First-principles data

When WAg₂S₄ (I4̄2m, #121) is calculated with vdW-DF-cx, the magnetic moment per atom is 0.00 μ_B/atom.
When TaMg₂N₃ (Cmc2₁, #36) (temperature: 300, grain: 1) is calculated with Boltzmann equation in r2SCAN, the κ_l,avg (300 K, phonon BTE, r2SCAN) is 33.72 W/m-K, the worst-direction phonon thermal conductivity k_ph at 300 K (Boltzmann transport, r2SCAN) is 31.39 W/m-K, the r2SCAN Boltzmann-transport lattice thermal conductivity anisotropy (highest/lowest direction) at 300 K is 1.20, the mean relative spectral width of the phonon modes at 300 K from Boltzmann transport theory at the r²SCAN level is 0.59 %, the fractional contribution of intermode tunnelling to κ_ph at T = 300 K from the phonon Boltzmann equation in r2SCAN is 0.44 % and the r2SCAN-BTE mean phonon thermal conductivity κ_ph at 300 K with 1 nm grains is 1.18 W/m-K.
We ran LDA on SiTe2 (P-3m1) and found that its volumetric mass density is 6.03 g cm⁻³, its formation energy ΔE_cp relative to the most competing phases is 40 meV/atom and its density of states at the Fermi energy is 0.54 per eV per atom. Measurements on SiTe2 (phase not stated) find a density of 4.39 g/cm³.
When Hg₂Mg₂TeSe₃ (C2, #5) (gap: HSE06, wavelength: 1064, thickness: 500) is calculated with r2SCAN with independent particles and HSE06's gap, at 1064 nm, the sub-direct-gap refractive index n(1064 nm) is 2.661 and the Δn at 1064 nm (for hν < direct E_g) is 0.011.